Simulation summary

La4Rh2Pd5 (P2/m) by r²SCAN -> bulk modulus 96 GPa
SrLa3Ru (Pm-3m) by r²SCAN -> bulk modulus 37 GPa
BaAg2AuIn (Imm2) by r²SCAN -> bulk modulus 57 GPa
Sc3Ag (Immm) by r²SCAN -> bulk modulus 66 GPa
C2H12F6N2Si (Pnnm) by r2SCAN+rVV10 -> bulk modulus 18 GPa
Mg(VO)2(PO4)2 (C2/m) by r2SCAN+U -> bulk modulus 116 GPa
CdAs2 (I4122) by r2SCAN+rVV10 -> bulk modulus 48 GPa
NiCu2Zn (Pmm2) by r²SCAN -> bulk modulus 165 GPa
atacamite-type Cd2(OH)3Cl by r²SCAN -> bulk modulus 36 GPa
SrNiF6 (R-3m) by r2SCAN+U -> bulk modulus 67 GPa
Y2HfIr3 (P4/mmm) by r²SCAN -> bulk modulus 158 GPa
Y3CoSn3 (C2/m) by r²SCAN -> bulk modulus 74 GPa
Pu2P3N7 (P21212) by r²SCAN -> bulk modulus 187 GPa
KZn4P3 (R-3m) by r²SCAN -> bulk modulus 57 GPa
CaPd3O6 (Cmmm) by r²SCAN -> bulk modulus 187 GPa
SnAs2 (Pa-3) by r2SCAN+rVV10 -> bulk modulus 66 GPa
LaAg2Al10 (Fmmm) by r²SCAN -> bulk modulus 86 GPa
BaFeCoP2 (I-4m2) by r²SCAN -> bulk modulus 68 GPa
Sc4CoAu3 (P4/mmm) by r²SCAN -> bulk modulus 113 GPa
CoNi (Pnma) by r²SCAN -> bulk modulus 225 GPa
SrLa2Mn2O7 (I4mm) by r2SCAN+U -> bulk modulus 155 GPa
Sc2PtSi2 (P4/mbm) by r²SCAN -> bulk modulus 141 GPa
MnPd6Ga2 (C2/m) by r²SCAN -> bulk modulus 164 GPa
Rb2SiAs2 (Ibam) by r2SCAN+rVV10 -> bulk modulus 24 GPa
C6H6BBrO2 (P-1) by r2SCAN+rVV10 -> bulk modulus 14 GPa
Sr4Ge5Si2 (P2/m) by r²SCAN -> bulk modulus 49 GPa
L12 Pt3Pb (Pm-3m) by r²SCAN -> bulk modulus 192 GPa
MgCdS2 (Pmn21) by r²SCAN -> bulk modulus 54 GPa
HfNiP (P-6m2) by r²SCAN -> bulk modulus 194 GPa
CrAu6In (P4/mmm) by r²SCAN -> bulk modulus 131 GPa
Sc2RuPt (P4/mmm) by r²SCAN -> bulk modulus 156 GPa
NbNi2Rh (Pmmn) by r²SCAN -> bulk modulus 242 GPa